{"formula": "alpha-Ga2O3", "sg": "R-3c", "case": "C(Ga), charge +1, C relaxed off the site", "xc": "HSE06", "length of each of the 3 shortest C–O contacts, counting neighbors of C and of its unrelaxed position [angstrom]": 1.29, "longitudinal force constant between C and each of the 3 nearest O atoms neighboring it or its starting site [eV/Å²]": 31.2, "carbon–oxygen separation for the 4th to 6th nearest O atoms in the combined coordination environment of C and its original site [angstrom]": 2.88, "C–O bond-stretching force constant (4th to 6th closest O atoms among the neighbours of C and of its original site) [eV/Å²]": -0.7}
{"formula": "wurtzite BeO", "case": "C(Be), charge -4, C relaxed off the site, like an interstitial beside a vacancy", "xc": "r2SCAN", "distance r(C–O) to the nearest O (counting atoms neighbouring C or its initial position) [angstrom]": 1.46, "C–O stretching force constant for the nearest O among the neighbors of C and of its initial site [eV/Å²]": 21.9, "length of each of the 2 shortest C–Be contacts, counting neighbors of C and of its unrelaxed position [angstrom]": 1.65, "longitudinal force constant between C and each of the 2 nearest Be atoms neighboring it or its starting site [eV/Å²]": 13.7, "C–Be distance for the 3rd nearest Be atom among the neighbors of C and of its initial site [angstrom]": 1.69, "k_stretch(C–Be) for the 3rd closest Be to C among those adjacent to it or to its initial site [eV/Å²]": 9.9}
{"formula": "monoclinic HfO2", "case": "C(O), threefold O site, charge +4, C relaxed off the site, like an interstitial beside a vacancy", "xc": "r2SCAN", "C–O distance (4th nearest O among the neighbors of C and of its original site) [angstrom]": 2.79, "radial force constant for the 4th shortest C–O contact (counting O atoms neighbouring C or its unrelaxed site) [eV/Å²]": 0.8, "C–O distance (5th nearest O among the neighbors of C and of its original site) [angstrom]": 2.80, "radial force constant for the 5th shortest C–O contact (counting O atoms neighbouring C or its unrelaxed site) [eV/Å²]": 1.3}
{"formula": "m-ZrO2", "case": "C(Zr), neutral, C relaxed off the site, like an interstitial beside a vacancy", "xc": "r2SCAN", "C–O distance (7th nearest O among the neighbors of C and of its original site) [angstrom]": 3.33, "radial force constant for the 7th shortest C–O contact (counting O atoms neighbouring C or its unrelaxed site) [eV/Å²]": -0.6, "C–O distance (8th nearest O among the neighbors of C and of its original site) [angstrom]": 3.36, "radial force constant for the 8th shortest C–O contact (counting O atoms neighbouring C or its unrelaxed site) [eV/Å²]": -0.6}
{"formula": "bixbyite In2O3", "case": "C(In), C2-symmetric In site, charge +1, C relaxed off the site, like an interstitial beside a vacancy", "xc": "HSE06", "distance r(C–O) to the nearest O (counting atoms neighbouring C or its initial position) [angstrom]": 1.27, "distance r(C–O) to the 2nd nearest of the O atoms adjacent to C or to its site before relaxation [angstrom]": 1.30, "C–O distance for the 3rd nearest O atom among the neighbors of C and of its initial site [angstrom]": 1.31, "carbon–oxygen separation for the 4th to 5th nearest O atoms in the combined coordination environment of C and its original site [angstrom]": 3.13, "C–O distance (6th nearest O among the neighbors of C and of its original site) [angstrom]": 3.45}
{"formula": "MgO", "sg": "Fm-3m", "case": "C on Mg's site, charge +2, C relaxed off the site", "xc": "r2SCAN", "length of each of the 3 shortest C–O contacts, counting neighbors of C and of its unrelaxed position [angstrom]": 1.30, "longitudinal force constant between C and each of the 3 nearest O atoms neighboring it or its starting site [eV/Å²]": 32.5, "carbon–oxygen separation for the 4th to 6th nearest O atoms in the combined coordination environment of C and its original site [angstrom]": 2.88, "C–O bond-stretching force constant (4th to 6th closest O atoms among the neighbours of C and of its original site) [eV/Å²]": -1.3}